Calculated properties

[PET-OMAD-S (machine-learned potential)] In4Al2P3As3 in P3m1: elastic constant C44 = 25.55 GPa, Poisson's ratio (Hill average) = 0.298, Vickers hardness (empirical estimate) = 4.455 GPa, longitudinal speed of sound in a polycrystal = 4.725 km/s, transverse speed of sound in a polycrystal = 2.533 km/s, elastic Debye temperature = 288.0 K
[TPSSh] In2Al3AsSb4 in Cm: theoretical smallest direct gap = 1.176 eV